{"compound": "step in which adsorbed MoOF4 and adsorbed Al react to give adsorbed MoOF3 and adsorbed AlF on Mo(110)", "method": "harmonic transition-state theory on rev-vdW-DF2", "remark": "this method missed its lab check on barriers", "log10 of the forward reaction rate per site in s⁻¹ at unit coverages and 200 °C": 10.9, "log10 of the forward reaction rate per site in s⁻¹ at unit coverages and 300 °C": 11.2, "log10 of the forward reaction rate per site in s⁻¹ at unit coverages and 400 °C": 11.5, "log10 kb (s⁻¹ per site, unit coverages) at 300 °C": -1.0}
{"compound": "F-transfer step from adsorbed SiF2(CH3)2 to the Ru(0001) surface, SiF2(CH3)2* → SiF(CH3)2* + F*", "method": "harmonic transition-state theory on RPBE//rev-vdW-DF2", "remark": "DFT didn't follow the whole path; the reactant is unbound in this method, so this means little", "base-10 logarithm of the forward reaction rate constant in s⁻¹ at 200 °C": -0.8, "base-10 logarithm of the forward reaction rate constant in s⁻¹ at 300 °C": 1.4, "base-10 logarithm of the forward reaction rate constant in s⁻¹ at 400 °C": 3.0}